First-principles data

[rev-vdW-DF2] bare Al(111), ordered monolayer of the alcohol C10H5F17O (R-OH → RO* + ½ H2, R = 1H,1H,2H,2H-perfluorodecyl), 2.9 molecules per nm², 1 per cell (remark: not checked against measurements): work function of the surface without the monolayer = 4.24 eV